Within r²SCAN, BaSrMn$_{3}$As$_{4}$ (barium strontium manganese arsenide) [No. 44] is found to have a density of 5.41 g/cm³, an energy above competing phases of 23 meV/atom and a cohesive energy of 3.72 eV/atom.

Within PBE, ScCo$_{3}$Al$_{2}$ intermetallic [No. 164] is found to have a density of 5.99 g/cm³, an energy above competing phases of 23 meV/atom, a cohesive energy of 4.85 eV/atom and a states at Fermi level of 0.27 per eV per atom.